Simulation summary

r²SCAN run on Pb2ZrTiO6 (I4mm, no. 107) finished: energy relative to the P4/mmm structure = -41.75 meV/atom
PBE run on Sr2ZrTiO6 (P4mm) finished: energy relative to the P4/mmm structure = -3.43 meV/atom
PBEsol run on BaCaZr2O6 (Imm2) (remark: doubtful: it includes the strain energy of another functional's geometry) finished: energy relative to the P4/mmm structure = -52.87 meV/atom
MACE-MPA-0 (machine-learned potential) run on BaSrTi2O6 (Fm-3m, no. 225) finished: energy relative to the P4/mmm structure = 6.68 meV/atom
PBE+U run on Sr2HfTiO6 (P4mm, no. 99) finished: energy relative to the P4/mmm structure = 0.00 meV/atom
rev-vdW-DF2 run on BaPd2P2 (I4/mmm, no. 139), initially C2/m finished: energy relative to the P4/mmm structure = -0.06 meV/atom
r²SCAN run on Pb2SnTiO6 (R3m, no. 160) (remark: doubtful: it includes the strain energy of another functional's geometry) finished: energy relative to the P4/mmm structure = -22.50 meV/atom
r²SCAN run on ScPb2TaO6 (P4/mmm, no. 123), optimization started from an orthorhombic Pmmm cell finished: energy relative to the P4/mmm structure = 0.00 meV/atom